Calculated properties

At the r²SCAN with half a core hole level, an O atom (neighbours Ga at 1.87 Å (which has 4 O), Ga at 1.93 Å (4 O), Ga at 1.93 Å (4 O)) in non-crystalline InGaZnO4 (quenched, defect-free, sample ID 3, 1 eV broadening applied, energy calibrant: measured ZnO peak) (remark: not checked against measurements; a learned potential made the glass) shows a peak cross-section of the O K-edge absorption (1st of 3 peaks) of 1.28 Mb, a peak cross-section of the O K-edge absorption (2nd of 3 peaks) of 0.75 Mb and a peak cross-section of the O K-edge absorption (3rd of 3 peaks) of 0.48 Mb.